DFT results

With r²SCAN + T-matrix, we obtain for interstitial P in BN [F-43m] (charge +1) (remark: not checked against measurements; the defect's scattering is probably a little low; a weak resonance can come from the cell's size) a phonon frequency at the scattering resonance of 5.8 THz. Calculations on the solution-phase reaction H2O + Si(OH)2(GeH3)2 → Si(OH)3(GeH3) + GeH4 (solvent: water) (undissociated species, c = 1 mol/L, pure H2O as implicit solvent only) with LC-ωPBE-D3(BJ)/SMD//B3LYP-D4 (remark: checked against only a few measurements) yield a ΔG at 25 °C of -100.9 kJ/mol. Calculations on rhombohedral Ni3C (r2SCAN-relaxed structure) with r2SCAN yield an average Fermi velocity of 3.01 ×10⁵ m/s. Calculations on the gas-phase reaction Cr(hfac)3 + H2O → Cr(OH)(hfac)2 + Hhfac (hfac: hexafluoroacetylacetonato) with ωB97M-V//PBE0-D3(BJ) (remark: not checked against measurements; the saddle lies below the separated products; the barrier from the reactants' complex may be much higher) yield an enthalpy of activation at 298 K (one step, relative to separated reactants) of 95.2 kJ/mol, a single-step Gibbs energy of the transition state relative to separated reactants at 298 K and 1 bar of 136 kJ/mol, a single-step Gibbs energy of the transition state relative to separated reactants at 500 K and 1 bar of 165 kJ/mol and a single-step Gibbs energy of the transition state relative to separated reactants at 700 K and 1 bar of 194 kJ/mol. Calculations on the reaction O-H* + MoO2Cl2 → O-MoO2Cl* + HCl at a full inhibitor layer of trimethoxy(propyl)silane (bound by Si(nPr)(OMe)3 + H* → SiC5H13O2* + CH4O; 2.3 per nm²), less one molecule per cell, on hydroxylated m-ZrO2(-111) surface (4.5 bridging OH/nm²) (lateral cell area 1.33 nm², under 10 Pa of gas) with transition-state theory on rev-vdW-DF2//r²SCAN+rVV10 (remark: not checked against measurements; with estimated vibrations) yield an Arrhenius desorption energy E_des of the gaseous product, T = 400 °C of 0.38 eV and a common logarithm of k_des in s⁻¹ for the volatile product at 400 °C of 12.4. With r2SCAN, we obtain for an O atom (bonded to 3 In at 2.05 to 2.12 Å) in indium zinc oxide (amorphous, 5 In per 1 Zn) (quenched, defect-free, sample ID 1) (remark: such values missed their lab check; a learned potential made the glass) a ¹⁷O NMR quadrupolar coupling parameter C_Q of 3.31 MHz and an electric-field-gradient (EFG) asymmetry η of 0.84. Calculations on the reaction SiH2(g) + H* → SiH3* (insertion in a surface bond) at a surface Si atom at a step's edge on stepped H-terminated 4H-SiC(000-1) surface with bilayer-high steps (2.62 nm² supercell) with HSE06-D3(BJ)//r²SCAN+rVV10 (remark: not checked against measurements) yield an activation energy from the adsorbed state of 0.23 eV and a barrier for the reverse reaction of 1.64 eV. With optB88-vdW//rev-vdW-DF2, we obtain for the reaction (Cp)* → cyclo[CCHCHCHCH]* + H* on Si-terminated CoSi2(111) precovered with 2.0 Co(Cp) per nm² (1.49 nm² cell) (remark: the same calculation in rev-vdW-DF2 missed its lab check on clean surfaces' barriers; the clean surface's cell may differ in width) a ΔΔE_TS (covered − clean, each vs. gas phase) of -0.11 eV. Calculations on electron-impact cracking of IrOCl4 gas to IrCl4⁺ + O + 2e⁻ with ωB97M-V//ωB97X-D3(BJ) (remark: not checked against measurements) yield a thermodynamic energy threshold E_thr at 0 K of 12.29 eV. With harmonic transition-state theory on optB88-vdW//rev-vdW-DF2, we obtain for the reaction CH2C(O)CHCCHC* → CHC(O)CHCCHC* + H* on Ru(0001) (remark: the same calculation in rev-vdW-DF2 missed its lab check on barriers) a log10(kf/s⁻¹) at 200 °C of 4.7, a log10(kf/s⁻¹) at 300 °C of 6.2, a log10(kf/s⁻¹) at 400 °C of 7.2 and a log10 of the reverse reaction rate per site in s⁻¹ at unit coverages and 300 °C of 8.2. Calculations on orthorhombic Ge3 La2 Li2 [Cmcm] (r2SCAN-optimized geometry with lattice parameters a < c < b) with PBEsol yield an average Fermi velocity of 3.99 ×10⁵ m/s. With rev-vdW-DF2, we obtain for CH3CH adsorbed on Al/Co-terminated CoAl(110) (remark: this method missed its lab check) a ΔEf [CH4(g)/H2(g) reference] of 1.23 eV. Calculations on the gas-phase dissociative electron attachment e⁻ + HfCpCl3 → HfCpCl2⁻ + Cl with PBE0-D3(BJ)//ωB97X-D3(BJ) (remark: not checked against measurements; a ground state's spin is unsure) yield a thermodynamic energy threshold E_thr at 0 K of 4.32 eV. Calculations on an oxygen monovacancy in monoclinic Hf1 O4 Zr1 [Pc] (polar orthorhombic phase, Hf and Zr in alternate (001) planes, charge -1, spin 1/2, on the O site with 2 Hf and 2 Zr at a mean 2.19 Å, about C1 symmetry, nucleus: Zr with 6 O at 2.10 to 2.42 Å, with the most spin) with PBEsol on HSE06 geometries yield a site spin magnetisation (Voronoi-cell integration) of 0.262 electrons. With HSE06 + Boltzmann transport with a constant mean free path, we obtain for Hf2Pt3 [I4/mmm] (r2SCAN structure) (remark: not checked against measurements; the lattice has imaginary phonons at 295 K in one or more functionals) an orbital magnetoresistance with the field perpendicular to the current (three-axis average, field × mean free path = 100 T nm) of 1.0 %, an orbital magnetoresistance with the field perpendicular to the current (three-axis average, field × mean free path = 1000 T nm) of 36 %, a relative resistivity change from orbital motion in a longitudinal magnetic field, averaged over three axes at Bℓ = 100 T nm of 0.23 % and a relative resistivity change from orbital motion in a longitudinal magnetic field, averaged over three axes at Bℓ = 1000 T nm of 8.9 %. Calculations on C_i diffusion in hexagonal Ti [P6_3/mmc] (highest saddle point for diffusion in the (001) plane, C coordinated by 6 Ti) with r2SCAN yield a closest C-Ti contact of 2.02 Å, a distance from C to the nearest ideal Ti lattice site of 1.47 Å and a carbon hopping distance of 1.45 Å. Calculations on the aqueous cleavage of the Si-N bond of Si(NHSiH3)3-NH2 (a cluster model of silicon nitride) by H2SO4 (3 further explicit waters, etchant at 1 mol/L, its parts already together, associative path) with ωB97M-V/C-PCM//B3LYP-D4 (remark: this method missed its lab check; ωB97M-V's Si-N barriers are far below those from measured etch rates) yield a free energy of activation ΔG_act (25 °C, max. rise from reactants or any prior minimum) of 50.0 kJ/mol and a per-bond log10 TST rate (rate in s⁻¹) for 1 M preassociated etchant at T = 25 °C of 4.0. Calculations on the gas-phase dissociative ionization e⁻ + Hf(MeCp) → Hf + MeCp⁺ + 2 e⁻ with ωB97M-V//ωB97X-D3(BJ) (remark: not checked against measurements; an atom's spin-orbit lowering may be too small; a ground state's spin is unsure) yield a thermodynamic energy threshold E_thr at 0 K of 12.14 eV. Calculations on a substitutional iron impurity in Ge with HSE06 (remark: an unsure finite-size correction; spin-orbit coupling matters here, and is left out; may be too deep; less sure for a partly filled d or f shell; a charge may not be stable; this method missed its lab check) yield a (-1/-2) double acceptor level above the valence band of 0.66 eV and a (-1/-2) double acceptor level below the conduction band of 0.10 eV. As measured, Ge (Fd-3m) has a defect level above the valence band of 0.34 eV (for Fe, double acceptor, first ionization level) and a defect level below the conduction band of 0.27 eV (for Fe, second level of double acceptor). Calculations on the 13 O atoms (those within 4 Å of the defect) at an O vacancy (charge +2; the missing O was bonded to 3 Ga; nearest metals Ga at 2.2 Å, Ga at 2.2 Å, Ga at 2.8 Å, Ga at 3.3 Å and Zn at 3.4 Å) in gallium zinc oxide (amorphous, 2 Ga per 1 Zn) with r2SCAN (remark: not checked against measurements; a learned potential made the glass; includes a lasting rearrangement of the glass; without the cell's charged background, about 0.2 eV higher per unit of positive charge) yield an average initial-state O 1s core-level binding energy shift relative to the same atoms in the defect-free structure of 0.18 eV. With CCSD(T)//ωB97X-D3(BJ), we obtain for Cl⁻ production by DEA to gas-phase SiCl3(NH2) with SiCl2(NH2) as the neutral fragment (remark: not checked against measurements) a thermodynamic energy threshold E_thr at 0 K of 1.24 eV. Calculations on SiI3OCH(CH3)2(ads) → CH3CH(CH3)O(ads) + SiI3(ads) on C54-phase TiSi2(111) with Si termination with harmonic transition-state theory on optB88-vdW//rev-vdW-DF2 (remark: the same calculation in rev-vdW-DF2 missed its lab check on barriers; only an estimate, as no saddle converged) yield a log10(kf/s⁻¹) at 200 °C of 6.8, a log10(kf/s⁻¹) at 300 °C of 7.8, a log10(kf/s⁻¹) at 400 °C of 8.5, a log10 of the reverse reaction rate per site in s⁻¹ at unit coverages and 300 °C of 1.5 and a common logarithm of the reaction probability per molecule striking the surface from the gas at 300 °C of -2.4. Calculations on Ru_3/ML-MoSe2 (ML = monolayer) (minimum-energy configuration found, non-reacted with the surface) with PBEsol (remark: the same calculation in r2SCAN+rVV10 missed its lab check; rests on an intact structure that is metastable against reacting with the surface) yield an E_detach (one atom to an isolated adatom) of 2.57 eV. With r2SCAN, we obtain for an O atom (bonded to 1 In and 3 Ga; 3.70 Å from the defect) at an O vacancy holding one H (charge +1; as H on metal; the missing O was bonded to 1 In and 2 Ga; nearest metals Ga at 1.9 Å, Ga at 2.0 Å, In at 2.3 Å, In at 3.3 Å and Ga at 3.5 Å) in indium gallium oxide (amorphous, 1 In per 2 Ga) (remark: such values missed their lab check; a learned potential made the glass) a ¹⁷O NMR quadrupolar coupling parameter C_Q of 4.34 MHz and an electric-field-gradient (EFG) asymmetry η of 0.53. With r²SCAN + T-matrix and Boltzmann transport, we obtain for magnesium-site rhodium in Mg1 O1 (q = +1, defect density 1×10²⁰ cm⁻³, without phonon-carrier scattering) (remark: this method missed its lab check on dopants that give free carriers; the defect's scattering is probably a little low) an avg. phonon-defect scattering rate (ΔIFC only, f = 2 THz) of 0.080 ns⁻¹, an avg. phonon-defect scattering rate (ΔIFC only, f = 3 THz) of 0.33 ns⁻¹, an avg. phonon-defect scattering rate (ΔIFC only, f = 4 THz) of 0.94 ns⁻¹, an avg. phonon-defect scattering rate (ΔIFC only, f = 6 THz) of 4.7 ns⁻¹, an avg. phonon-defect scattering rate (ΔIFC only, f = 8 THz) of 19 ns⁻¹ and an avg. phonon-defect scattering rate (ΔIFC only, f = 12 THz) of 99 ns⁻¹. Calculations on an excess Pb atom in non-crystalline Al2O3 (charge +4, Fermi level at the gap centre, ⟨lowest-energy site⟩ averaged over the simulation cells) with HSE06 on r²SCAN geometries (remark: not checked against measurements; a learned potential made the glass) yield a solution energy (atomic Pb reference) of 3.51 eV. Calculations on the gas-phase ion-pair formation e⁻ + Ru(Me-amd)2(CO)2 → Ru(Me-amd)(CO)2⁺ + Me-amd⁻ + e⁻ (Me-amd: N,N'-dimethylacetamidinato) with B2GP-PLYP-D3(BJ)//ωB97X-D3(BJ) (remark: not checked against measurements; a ground state's spin is unsure) yield a thermodynamic energy threshold E_thr at 0 K of 8.65 eV. Calculations on pseudomorphic Zn on monolayer WS2 (1 monolayer) with r²SCAN+rVV10 yield a work function of 3.94 eV, a shortest distance between the first layer and substrate S atoms of 2.76 Å, a net atomic charge from Bader analysis, per first-layer atom of 0.08 e and an absolute Hirshfeld spin moment per atom of the top layer of 0.00 μ_B. With r²SCAN+rVV10, we obtain for one H2O molecule in vitreous Ga2O3 (remark: not checked against measurements; a learned potential made the glass; for the intact gas, which may also react with the glass; may be too low, as a cell with no path isn't counted; in some cells the gas reacts beyond the saddle, or one of the path's saddles is unconfirmed, so the barrier may be too low) a barrier to permeation (highest point of the easiest path through the glass, relative to the free gas, median from one cell) of 2.11 eV and a barrier to permeation with zero-point energy (highest point of the easiest path through the glass, relative to the free gas, median from one cell) of 2.24 eV. With HSE06, we obtain for zinc-site lithium paired with an oxygen monovacancy in monoclinic Ga1 In1 O4 Zn1 [P2/m] (cation-ordered supercell, global-minimum configuration found per charge state) (remark: not checked against measurements) a lowest eigenvalue of the elastic dipole tensor in charge state +1, with the Fermi level at the VBM (positive for lattice expansion) of -3.1 eV, a middle eigenvalue of the elastic dipole tensor, charge state +1, EF at the valence band maximum (positive for lattice expansion) of -0.5 eV and a most positive principal value of the elastic dipole tensor for charge state +1, Fermi level pinned at the VBM (positive for an expansive defect) of 1.4 eV. Calculations on gaseous NiH2 (name: nickel dihydride) with ωB97X-D3(BJ) (remark: a ground state's spin is unsure) yield a harmonic vibrational wavenumber (mode 1 of 3, in increasing order) of 626 cm⁻¹, a harmonic vibrational wavenumber (mode 2 of 3, in increasing order) of 1759 cm⁻¹ and a harmonic vibrational wavenumber (mode 3 of 3, in increasing order) of 1867 cm⁻¹. Calculations on SiH3F* → SiH3* + F* on the Si-terminated NiSi2(111) surface with RPBE//rev-vdW-DF2 yield a forward barrier Ea,fwd, referenced to the adsorbed reactant of 1.11 eV and an apparent activation barrier, referenced to the gas-phase reactant of 1.21 eV.